Crystal, Symmetry, Method, Result
Na6VH8, Fm-3m, DFT-r2SCAN, V 3d orbital occupancy per atom 3.9; barycentre of the filled part of the V 3d band referenced to the valence band edge Ev -0.65 eV; H 1s orbital occupancy per atom 1.5; barycentre of the filled part of the H 1s band referenced to the valence band edge Ev -2.99 eV
Mg5Ni, C2/m, DFT-r2SCAN, Ni 3d orbital occupancy per atom 9.2; centre of gravity of the occupied Ni 3d states with respect to the Fermi energy -1.60 eV